Computed values

## MoP2 (#36), ε_[100] = -1%, uniaxial
HSE06 hybrid DFT results
lowest ω_opt(Γ) (< 0 if imaginary): 225.8 cm^-1

## MoMn2Al (#225), under biaxial strain of -4.5% in the (001) plane
HSE06 hybrid DFT results
remark: doubtful
calculated electronic band gap: 0.0 eV

## Li4CuPBrCl (#44)
rev-vdW-DF2 results
calculated electronic band gap: 1.1 eV

## WTa2Mo3 (#35)
EAM (force field) results
Voigt–Reuss–Hill shear modulus: 104.4 GPa
VRH Young's modulus: 274.3 GPa
Poisson's ratio ν_H in the Hill approximation: 0.313
longitudinal wave speed c_L in a polycrystal: 5.224 km/s
polycrystalline shear wave velocity: 2.723 km/s
Debye temperature Θ_D from the average sound velocity: 357.2 K

## BaSrSe2O6 (#148), ε_[1-100] = +1.5%, uniaxial
r2SCAN meta-GGA results
average volume per atom: 18 A^3/atom

## HfAuCuIn (F-43m)
PET-OMat-S (machine-learned potential) results
formation enthalpy: -0.3 eV/atom

## Hf2ZrLiN (#123)
optB88-vdW results
mean density of states in a window of roughly ±0.2 eV centred on E_F: 0.564 states/eV per atom

## LaMnSbO6 (P312), -3% biaxial strain in the (10-10) plane, other dimensions held
HSE06 hybrid DFT results
lowest ω_opt(Γ) (< 0 if imaginary): 119.2 cm^-1

## Pd5Zn2Cu (#139)
r2SCAN meta-GGA results
remark: doubtful
mean density of states in a window of roughly ±0.2 eV centred on E_F: 0.308 states/eV per atom

## Hg3STe2 (#5)
MACE-MPA-0 (machine-learned potential) results
formation enthalpy: -0.1 eV/atom

## Y3Sc2Ga2N7 (#139)
HSE12s results
average electron effective mass: 0.28 mₑ

## K2CoF2Br2 (C2/m), +1% biaxial strain in the (001) plane
HSE06 hybrid DFT results
unit cell dimension a: 12.88 Å
cell parameter along the b axis: 4.066 Å
c-axis lattice parameter: 7.434 Å
mass density: 3.366 g/cm3
average nearest-neighbor distance: 2.352 Å
minimum distance from F to its nearest neighbors: 1.925 Å